amorphous InGaZnO_x (In/Ga/Zn molar ratio 3/1/2), O atom (of a hydroxyl; neighbours Zn at 2.00 Å (which has 4 O), In at 2.21 Å (5 O), In at 2.27 Å (6 O); H at 0.971 Å; 0.97 Å from the defect) at interstitial H (charge +1; as a hydroxyl; nearest metals Zn at 2.2 Å, Ga at 2.5 Å, In at 2.6 Å, In at 2.9 Å and In at 2.9 Å), 1 eV broadening, energy scale calibrated to ZnO's measured peak / LAK with a full core hole on r2SCAN geometries (remark: such values missed their lab check; a learned potential made the glass) / onset of the O K-edge absorption (where the cross-section reaches 0.25 Mb): 533.67 eV / centroid of the O K-edge absorption (over 528 to 548 eV): 539.35 eV / peak energy of the O K-edge absorption (1st of 2 peaks): 536.2 eV / peak energy of the O K-edge absorption (2nd of 2 peaks): 540.4 eV
Hf diffusion along the Σ7 (21-30)[0001] symmetric tilt grain boundary in hcp Ru / RPBE (remark: the same calculation in r2SCAN missed its lab check) / segregation energy from its most stable site in bulk Ru (negative if bound): -1.86 eV
vapor-phase oxidative addition (OA) step Ru(CH2CHCH2)2 + SiH2Cl2 → Ru(CH2CHCH2)2(SiH2Cl)Cl / ωB97X-D3(BJ) (remark: a species has a lower, rearranged form) / Si-Cl distance (broken bond, in the product): 2.60 Å / Si-Cl Mayer bond order (broken bond, in the product): 0.30 / Ru-Si distance (new bond in the product): 2.34 Å / Ru-Si Mayer bond order (new bond in the product): 0.81 / Ru-Cl distance (new bond in the product): 2.35 Å / Ru-Cl Mayer bond order (new bond in the product): 0.74
gas-phase ligand exchange between TiHF3 and SiH4 to form TiH2F2 and SiH3F / transition-state theory with Eckart tunneling on PW6B95-D3(BJ)//ωB97X-D3(BJ) (remark: not checked against measurements) / log10 of the rate constant in cm³ molecule⁻¹ s⁻¹ (100 °C, high-pressure limit): -24.9 / log10 of the rate constant in cm³ molecule⁻¹ s⁻¹ (200 °C, high-pressure limit): -22.3 / log10 of the rate constant in cm³ molecule⁻¹ s⁻¹ (300 °C, high-pressure limit): -20.7 / log10 of the rate constant in cm³ molecule⁻¹ s⁻¹ (400 °C, high-pressure limit): -19.5
titanium incorporated on nickel sites at the Σ9 symmetric tilt GB (plane (221), rotation axis [1-10]) in CsCl-type NiAl, 4.06 solute atoms per nm² / PBEsol + Landauer transport (remark: the same calculation in r2SCAN missed its lab check on pure metals' clean boundaries; a lower structure may exist; may not be converged) / specific resistance added to the clean boundary's: 0.070 fΩ m² / specific resistance: 1.13 fΩ m² / mean electron reflection probability: 54.7 % / Landauer conductance per area: 0.4828 ×10¹⁵ S/m²
(001)-oriented monoclinic HfO2 on amorphous SiO2, Si atom (bonded to 4 O at 1.62 to 1.66 Å; 2.7 Å from the defect's centre; 4.4 Å into the amorphous SiO2 from the interface) at an O vacancy (charge +2; 6.2 Å into the amorphous SiO2 from the interface) in a stack / PBEsol ΔSCF on HSE06 geometries (remark: atoms' shifts narrowly missed their lab check; one small model of the interface; includes a wider rearrangement of the stack; atoms move off their sites; the frozen core made Si's shifts 12% too large in test molecules; not converged with the cell's size) / core-level Si 2p binding-energy shift (relative to the mean line inside the amorphous SiO2 without the defect): 0.90 eV / initial-state part of the Si 2p shift (relative to the mean line inside the amorphous SiO2 without the defect): 1.06 eV
SiI2CH3* → CH3* + SiI2* on Si-terminated Mo5Si3(110) / harmonic transition-state theory on r2SCAN+rVV10//rev-vdW-DF2 (remark: the same calculation in rev-vdW-DF2 missed its lab check on barriers) / log10 of the forward rate constant in s⁻¹ (200 °C): 0.4 / log10 of the forward rate constant in s⁻¹ (300 °C): 2.5 / log10 of the forward rate constant in s⁻¹ (400 °C): 4.1 / log10 of the backward rate constant in s⁻¹ (300 °C, per site at unit coverages): 0.1
bixbyite indium oxide (space group Ia-3, no. 206), Hf_In–Al_In complex, charge +1, on the In site with 6 O at 2.18 Å and the In site with 6 O at 2.13 to 2.23 Å, atom: Hf with 6 O at 2.05 to 2.18 Å, part of the defect / r2SCAN ΔSCF (remark: such values missed their lab check, which had only other elements; the frozen core may make Hf's shifts 10 to 20% too large) / core-level Hf 4f binding-energy shift (relative to Hf on In's site at charge +1): -0.02 eV / initial-state part of the Hf 4f shift (relative to Hf on In's site at charge +1): -0.01 eV / final-state (screening) part of the Hf 4f shift (relative to Hf on In's site at charge +1): -0.01 eV